Simulation summary

## tetragonal MgSc2In (space group No. 123)
DFT (PBEsol) results
V/N: 21.8 Å3/atom